When the Cr interstitial adjacent to a substitutional Al impurity in Si (charge +1, spin 2, about Cs symmetry, nucleus: Si with 4 Si at 2.33 to 2.36 Å, 4.86 Å from the atom with the most spin, mean of 2 alike) is calculated with DD-PBE0 on HSE06 geometries (remark: the isotropic part lacks core polarization), the A<sub>iso</sub>(²⁹Si) is -5.67 MHz and the silicon-29 dipolar hyperfine coupling constant (A∥ − A<sub>iso</sub>)/2 is -0.46 MHz.
We ran PBEsol on HSE06 geometries on Si on N's site next to a vacancy of N in β-Si3N4 (P63/m) (charge -1, spin 1/2, on the N site with 3 Si at a mean 1.74 Å and the N site with 3 Si at a mean 1.74 Å, about C1 symmetry, nucleus: Si with 3 N at 1.74 to 1.78 Å and 1 Si at 2.21 Å, 4.73 Å from the atom with the most spin) (remark: this charge is never the stable one; the isotropic part lacks core polarization) and found that its A<sub>iso</sub>(²⁹Si) is -175 MHz and its silicon-29 dipolar hyperfine coupling constant (A∥ − A<sub>iso</sub>)/2 is -12.5 MHz.
When Co at the Si position in 4H-SiC (4H polytype, charge 0, spin 1/2, on the hexagonal site of Si, about Cs symmetry, nucleus: Si with 4 C at 1.88 to 1.89 Å, 3.12 Å from the atom with the most spin, mean of 3 alike) is calculated with DD-PBE0 on HSE06 geometries (remark: may be spin-contaminated; the isotropic part lacks core polarization), the A<sub>iso</sub>(²⁹Si) is -21.0 MHz and the silicon-29 dipolar hyperfine coupling constant (A∥ − A<sub>iso</sub>)/2 is -1.70 MHz.
We ran HSE06 hybrid DFT on Al at the Si position in quartz (SiO<sub>2</sub>) (P3<sub>2</sub>21) (charge 0, spin 1/2, about C1 symmetry, nucleus: Si with 4 O at 1.60 to 1.62 Å, 3.56 Å from the atom with the most spin) (remark: HSE06, which gave the structure, may spread the hole too far; the isotropic part lacks core polarization) and found that its A<sub>iso</sub>(²⁹Si) is 2.61 MHz and its silicon-29 dipolar hyperfine coupling constant (A∥ − A<sub>iso</sub>)/2 is -0.36 MHz.